Calculated properties

We ran DFT (r2SCAN) on Fe6CoPt [#123] (ε_biax = +1.6% in the (100) plane) and found that its calculated VBM–CBM gap is 0.0 eV.

When GaN [#225] (at the lattice parameters of AlN) is calculated with WC, the calculated VBM–CBM gap is 1.2 eV. Experiment gives unstrained GaN (2H, P63mc) a band gap of 3.39 eV (300 K).